bare Pt(111), reacted AsH3 (split into As (on Pt) and 3 × H (on Pt)), coverage 0.94 per nm²
functional: r2SCAN on r2SCAN+rVV10 geometries
remark: other products may be lower
work function (WF) of the surface with the adsorbed species: 5.38 eV

adsorbate-free Rh (111) facet, intact adsorbed SiBr4, at a coverage of 1.01/nm²
functional: r2SCAN on r2SCAN+rVV10 geometries
remark: at best metastable, as a reacted form is lower
work function (WF) of the surface with the adsorbed species: 4.11 eV

adsorbate-free W (110) facet, adsorbed product of the step WCl4* → WCl3* + Cl* (earlier: WCl5 dissociates at its bond to Cl), at a coverage of 0.88/nm²
functional: r2SCAN on r2SCAN+rVV10 geometries
remark: the product may have lower forms
work function (WF) of the surface with the adsorbed species: 4.42 eV

clean, distorted cubic TaN(100) surface, intact adsorbed W(NtBu)2(NMe2)2, at a coverage of 0.65/nm²
functional: r2SCAN on r2SCAN+rVV10 geometries
remark: the thin slab distorts; the surface is metastable, as it has a lower form; at best metastable, as a reacted form is lower; a bond of the surface opens
work function (WF) of the surface with the adsorbed species: 2.81 eV

Ru(0001), with a full layer of H in fcc hollows, intact adsorbed benzotriazole, coverage 0.99 per nm²
functional: r2SCAN on r2SCAN+rVV10 geometries
work function (WF) of the surface with the adsorbed species: 4.82 eV

adsorbate-free Ir (111) facet, intact adsorbed HfCp(NMe2)3, at a coverage of 0.98/nm²
functional: r2SCAN on r2SCAN+rVV10 geometries
remark: partly dissociated, with a bond stretched by over 18%
work function (WF) of the surface with the adsorbed species: 3.72 eV